bare Cu₂O(111) surface, surface Cu atom (bonded to 2 H and O, and to B of the adsorbate; 0.5 Å below the adsorbate-free surface's top heavy atom) beside reacted B2H6 (rearranged), surface coverage 0.81 nm⁻² / HSE06 ΔSCF on r2SCAN+rVV10 geometries (remark: its lab check passed, but had no case like this; another termination may be more stable; the surface is metastable, as it has a lower form; includes a rearrangement of the slab; other products may be lower; less sure for a transition metal in a compound) / binding energy offset of the copper 2p3/2 photoemission peak from the substrate's own peak: 0.47 eV